[RPBE//rev-vdW-DF2] the reaction cyclo[C(CHC)CHCCHCHCH]* → cyclo[C(CHC)CCCHCHCH]* + H* on Ru(10-11): activation energy from the adsorbed reactant = 0.65 eV
[r2SCAN+rVV10] (2×1)-reconstructed Si0.5Ge0.5(100) surface with every dimer atom capped by a single Cl, after adsorbing 1.6 × 10¹⁴ O atoms/cm², reaction H2O(g) → O(surface) + H2(g), simulation cell with a 1.23 nm² cross-section parallel to the surface (remark: this method missed its lab check on metals; a rebuilt layer, which a real surface needn't reach; one random arrangement of the alloy): mean energy change of the reaction on going from zero to this coverage = -1.26 eV
[r2SCAN] β-phase Ga2O3 (C2/m) at a doping level of 3.2×10²¹ cm⁻³ (Mo substituting for 8.33% of the Ga atoms), r2SCAN cell dimensions of the dopant-free crystal, periodic neutral dopants on 6-coordinate sites with O ligands, spin-orbit effects excluded (remark: not checked against measurements; one dopant per cell can't show mixed charge states): number of free charge carriers in the host bands per impurity atom = 0.00
[r2SCAN] Si dangling bond (backed by three O) with added F near the interface of SiO2 on Si(001), in the amorphous SiO2, 3.1 Å away from interface 1 (remark: one site in one model; the site was built around H, so may be tight; a lower structure may be missing; not checked against measurements): energy of the passivation reaction with respect to free F2 molecules, for a Fermi level at the center of the Si bandgap (negative values exothermic) = -6.28 eV, passivation reaction energy ΔEr (products minus reactants, HF source, 1/2 H2 by-product, EF at mid-gap of Si) = -3.46 eV
[PBE0-D3(BJ)//ωB97X-D3(BJ)] gas-phase dissociative electron attachment e⁻ + Si(OMe)3(OtBu) → Si(OMe)3 + OtBu⁻ (remark: not checked against measurements): reaction threshold energy from thermochemistry at 0 K = 3.47 eV
[rev-vdW-DF2] pseudomorphic V/Fe(110) (remark: the same calculation in r2SCAN+rVV10 missed its lab check on wetting): formation energy per atom of monolayer 1 relative to the unstrained bulk metal (negative = wetting) = 0.00 eV, energy cost per atom of growing monolayer 2 from strain-free bulk metal = -0.12 eV, energy cost per atom of growing monolayer 3 from strain-free bulk metal = 0.04 eV, change in surface free energy from the first ML at 0 K, with the metal chemical potential set to the bulk metal = 0.00 J m⁻², energy per atom for the first ML to go subsurface, under the outermost substrate layer = -0.26 eV
[HISS] monoclinic InGaZnO4 (indium gallium zinc oxide) in P2/m, No. 10, oxygen self-interstitial (O_{i}), cation-ordered cell, M = 1 μB at charge +1, M = 0 μB at charge 0 (remark: such values missed their lab check): vertical emission energy for radiative electron capture at charge state +1 = 1.17 eV, vertical excitation energy from the VBM to the defect level, initial charge state +1 = 2.88 eV
[detailed balance with unit sticking on optB88-vdW//rev-vdW-DF2] HCHO adsorbed on the Ir(111) surface (remark: the same calculation in rev-vdW-DF2 missed its lab check on binding energies; some starts fell apart, so it may be short-lived): desorption rate constant at 200 °C, log10(k/s⁻¹) = 7.5, desorption rate constant at 300 °C, log10(k/s⁻¹) = 9.2, desorption rate constant at 400 °C, log10(k/s⁻¹) = 10.4